compound; symmetry; case; functional; σ_abs at the first F K-edge XAS peak (BSE) [Mb]
rhombohedral NOF3; R3m; -; the Bethe-Salpeter equation for an X-ray absorption spectrum (on r2SCAN's bands); 4.49
cubic NF3; Pa-3; element: F; the Bethe-Salpeter equation for an X-ray absorption spectrum (on r2SCAN's bands); 4.80